compound; case; method; remark; result
Ga-Zn-O in the amorphous phase (Ga:Zn at. ratio 1:5); "O atom (bonded to 1 Ga and 3 Zn; to 1 Ga and 2 Zn without the defect; 3.00 Å from the defect) at an O vacancy holding two H (charge 0; as two H on metals; the missing O was bonded to 4 Zn; nearest metals Zn at 1.6 Å, Zn at 2.1 Å, Zn at 2.1 Å, Zn at 2.7 Å and Zn at 3.5 Å)"; LAK on r2SCAN geometries; "such values missed their lab check; a learned potential made the glass; includes a lasting rearrangement of the glass; the sign means little, as η is near 1"; C_Q (e²qQ/h) of ¹⁷O 2.54 MHz
amorphous InGaZnO_x (In/Ga/Zn molar ratio 3/1/1); O atom (bonded to 1 In, 1 Ga and 2 Zn at 1.88 to 2.35 Å), non-defective cell, melt-quench realization 7; HSE06 on r2SCAN geometries; "such values missed their lab check; a learned potential made the glass"; C_Q (e²qQ/h) of ¹⁷O -2.93 MHz
amorphous InGaZnO_x (In/Ga/Zn molar ratio 5/1/6); "O atom (bonded to 1 In and 2 Zn; to 2 In and 2 Zn without the defect; 3.64 Å from the defect) at an O vacancy holding one H (charge -1; as H on metal; the missing O was bonded to 3 In and 1 Zn; nearest metals Zn at 1.7 Å, In at 1.9 Å, In at 2.7 Å, Zn at 3.1 Å and In at 3.2 Å)"; r²SCAN; "such values missed their lab check; a learned potential made the glass; metals trap two of the electrons, and in HSE06 such forms are almost never as stable as charge +1"; "C_Q (e²qQ/h) of ¹⁷O 4.07 MHz; quadrupolar asymmetry 0.59"
In-Ga-O in the amorphous phase (In:Ga at. ratio 1:5); "O atom (bonded to 1 In and 2 Ga; 3.99 Å from the defect) (the higher in coupling of 2 such) at interstitial H (charge +1; as a hydroxyl; nearest metals Ga at 2.4 Å, Ga at 2.6 Å, Ga at 2.7 Å, In at 2.8 Å and In at 2.9 Å)"; HSE06 on r2SCAN geometries; "such values missed their lab check; a learned potential made the glass"; C_Q (e²qQ/h) of ¹⁷O 5.73 MHz
amorphous InGaZnO_x (In/Ga/Zn molar ratio 1/4/1); "O atom (bonded to 2 Ga and 1 Zn; 3.54 Å from the defect) at interstitial H (charge -1; as H on metal; nearest metals In at 1.9 Å, Ga at 1.9 Å, Zn at 2.6 Å, Ga at 2.8 Å and Zn at 3.1 Å)"; HSE06 on r2SCAN geometries; "such values missed their lab check; a learned potential made the glass; usually not the lowest form at this charge; includes a lasting rearrangement of the glass"; C_Q (e²qQ/h) of ¹⁷O 3.82 MHz
amorphous InGaZnO_x (In/Ga/Zn molar ratio 2/1/1); "O atom (bonded to 3 In and 1 Zn; 2.33 Å from the defect) at an O vacancy (charge +2; the missing O was bonded to 3 In and 1 Ga; nearest metals In at 2.2 Å, In at 2.3 Å, Ga at 2.4 Å, In at 2.5 Å and In at 3.3 Å)"; LAK on r2SCAN geometries; "such values missed their lab check; a learned potential made the glass"; C_Q (e²qQ/h) of ¹⁷O -2.92 MHz
In-Ga-O in the amorphous phase (In:Ga at. ratio 1:2); "O atom (bonded to 1 In and 2 Ga; 3.29 Å from the defect) at interstitial H (charge -1; as a hydroxyl; nearest metals Ga at 2.3 Å, Ga at 2.4 Å, Ga at 2.6 Å, Ga at 3.0 Å and In at 3.3 Å)"; HSE06 on r2SCAN geometries; "such values missed their lab check; a learned potential made the glass; metals trap two of the electrons, and in HSE06 such forms are almost never as stable as charge +1"; C_Q (e²qQ/h) of ¹⁷O 4.77 MHz
Ga-Zn-O in the amorphous phase (Ga:Zn at. ratio 2:1); "O atom (neighbours Ga at 1.81 Å (which has 4 O), Ga at 1.90 Å (3 O), Zn at 1.90 Å (4 O); 2.82 Å from the defect) at an O vacancy holding one H (charge -1; as H on metal; the missing O was bonded to 2 Ga and 1 Zn; nearest metals Ga at 1.6 Å, Zn at 1.8 Å, Ga at 3.1 Å, Zn at 3.4 Å and Ga at 3.5 Å)"; HSE06 on r2SCAN geometries; "such values missed their lab check; a learned potential made the glass; metals trap two of the electrons"; "C_Q (e²qQ/h) of ¹⁷O 5.61 MHz; quadrupolar asymmetry 0.10"